## Sn2Si3Ge5 [Cm], neutral Ge vacancy (site 4 of 5), 30-atom cell
optB86b-vdW results
remark: doubtful
cell spin magnetic moment: 0.462 μ_B
maximum local spin moment: 0.056 μ_B

## In2Ga3As5 [R3m], (11-20) surface, 6.2 Å film
optB88-vdW results
electron affinity (EA): 4.63 eV